DFT results

compound  symmetry  case  functional  remark  heat of formation [eV per atom]
CaLaRh2Sn4  P-1, triclinic  -  N12  doubtful: it includes the strain energy of another functional's geometry  -0.80
Cd2ZnHg5S2Te6  Cm, monoclinic  -  PBEsol+D3  doubtful: it includes the strain energy of another functional's geometry  -0.20
K2CuNbSe4  Fddd, orthorhombic  -  r²SCAN+rVV10  -  -1.09
Rb2ZrSb2  Ibam, orthorhombic  -  DFT-r2SCAN  -  -0.67
RuRhAlSi  F-43m, cubic  -  DFT (LDA)  doubtful: it includes the strain energy of another functional's geometry  -0.82
La3Cu  Pnma, orthorhombic  -  DFT-PBEsol  -  -0.04
VPdAu  I4mm  -  DFT-HSE06  doubtful: it includes the strain energy of another functional's geometry  -0.12
GeBiTe3  P-31m  sheet, 1 layer  PET-MAD-S 1.6+D3(BJ) (machine-learned potential)  -  -0.14